{"compound": "monoclinic Al₈Pd₂La", "space_group": "C2/m, monoclinic", "method": "r²SCAN", "optical dielectric constant (real part, 633 nm)": -3.0, "dielectric loss factor ε″ at 633 nm wavelength": 26}
{"compound": "Mg2Pd5Ag", "space_group": "I4/mmm", "method": "r²SCAN", "mean net atomic charge of Mg from Bader analysis [e]": 1.62, "mean net atomic charge of Pd from Bader analysis [e]": -0.60, "mean net atomic charge of Ag from Bader analysis [e]": -0.24}
{"compound": "tetragonal Co₂Fe", "space_group": "I4/mmm, tetragonal", "method": "r²SCAN", "width of the hyperbolic region [eV]": 0.00, "avg. Im ε_inter for λ from 800 to 2500 nm": 23}
{"compound": "monoclinic Sc₆PTe₃S₂", "space_group": "C2/m, monoclinic", "method": "r²SCAN", "ħω_p [eV]": 2.75, "√⟨v_F²⟩ [×10⁵ m/s]": 3.91, "ρλ [×10⁻¹⁶ Ω m²]": 26.8, "smallest intraband plasma frequency [eV]": 1.50, "plasma frequency along the direction where it is highest [eV]": 3.26, "ρλ product along the best axis [×10⁻¹⁶ Ω m²]": 19.6}
{"compound": "monoclinic Pd₃RhSb₂", "space_group": "C2/m, monoclinic", "method": "r²SCAN", "ħω_p (intraband, unscreened) [eV]": 3.89, "lowest principal unscreened plasma frequency [eV]": 3.30, "lowest bulk plasmon energy [eV]": 14.02, "plasmonic FOM (−Re ε/Im ε) at 633 nm": 0.15, "percentage of solar radiation absorbed by an opaque slab [%]": 39, "visible light transmission (VLT) through a 10 nm film [%]": 18}
{"compound": "triclinic C₁₀H₁₂CdN₁₀O₁₂", "space_group": "P-1, triclinic", "method": "r2SCAN+rVV10", "ratio of bulk to shear moduli (K/G)": 3.01, "longitudinal sound velocity v_L [km/s]": 4.05, "S-wave velocity V_S [km/s]": 1.94, "average sound velocity [km/s]": 2.19, "Debye characteristic temperature [K]": 308, "minimum lattice thermal conductivity [W m⁻¹ K⁻¹]": 0.99}
{"compound": "triclinic AgP₂F₁₂", "space_group": "P-1, triclinic", "method": "r2SCAN+rVV10", "ΔE_f [eV/atom]": -2.51}
{"compound": "orthorhombic Pd₂V", "space_group": "Immm, orthorhombic", "method": "r²SCAN", "ħω_p (intraband, unscreened) [eV]": 3.72, "lowest bulk plasmon energy [eV]": 9.65, "percentage of solar radiation absorbed by an opaque slab [%]": 37, "visible light transmission (VLT) through a 10 nm film [%]": 12, "avg. Im ε_inter for λ from 800 to 2500 nm": 47}
{"compound": "orthorhombic AuCuZr₂", "space_group": "Pmma, orthorhombic", "method": "r²SCAN", "electronic density of states N(E_F) with SO coupling [per eV per atom]": 0.56}
{"compound": "YSc2In3", "space_group": "P4/mmm", "method": "r²SCAN", "logarithmic derivative of the magnetic moment with respect to volume": 2.04, "K [GPa]": 67.3}
{"compound": "orthorhombic NbZrSi", "space_group": "Pnma, orthorhombic", "method": "r²SCAN", "interband ε_2 at 3 eV": 14, "interband ε_2 at 5 eV": 8.7}
{"compound": "tetragonal Ga₂Co₄Mn₂C", "space_group": "I4/mmm, tetragonal", "method": "r²SCAN", "volume [Å³/atom]": 11.2}
{"compound": "hexagonal Al₂Fe₃La", "space_group": "P6/mmm, hexagonal", "method": "r²SCAN", "number of electrons in occupied 5d states per La atom": 2.7, "lanthanum 5d band centre (filled states only, Fermi level at zero) [eV]": -2.11, "number of electrons in occupied 4f states per La atom": 0.2, "lanthanum 4f band centre (filled states only, Fermi level at zero) [eV]": -1.60, "number of electrons in occupied 3d states per Fe atom": 6.7, "iron 3d band centre (filled states only, Fermi level at zero) [eV]": -2.36}
{"compound": "trigonal Al₆PdSr₂", "space_group": "P-3m1, trigonal", "method": "r²SCAN", "bulk modulus K [GPa]": 61}
{"compound": "orthorhombic Zn₂K₄GeSi", "space_group": "Amm2, orthorhombic", "method": "r²SCAN", "shear modulus [GPa]": 9.8, "Young's modulus of elasticity [GPa]": 25.0, "Poisson's ratio σ": 0.28, "mass per unit volume [g/cm^3]": 2.62, "K [GPa]": 18.7, "universal anisotropy index A^U": 2.1}
{"compound": "trigonal InTlF₆", "space_group": "P-31c, trigonal", "method": "r2SCAN + spin-orbit coupling", "r2SCAN+SOC band gap [eV]": 3.42}